Crystal, Case, Functional, Remark, Position of the 0/-2 charge transition level relative to the valence-band maximum of 4H-SiC [eV]
C vacancy near the SiO2/4H-SiC interface on the polar faces (model 3), "3.2 Å into the 4H-SiC from interface 2, the C face, (000-1), of 4H-SiC against SiO2, at a site bonded to 4 Si", HISS, one site in one model; includes a wider rearrangement of the stack; the carrier is trapped on other atoms nearby; involves a charge that breaks a bond of the interface's own; the same calculation in HSE06 missed its lab check, 3.20